According to DD-PBE0 on HSE06 geometries, chlorine replacing carbon (ClC) in 4H-silicon carbide (P6$_{3}$mc, #186) (4H polytype, charge +2, spin 1/2, on the hexagonal site of C, about Cs symmetry, nucleus: Si with 4 C at 1.87 to 1.90 Å, 3.15 Å from the atom with the most spin, mean of 2 alike) has a net spin on the atom (in its Voronoi cell) of 0.014 electrons.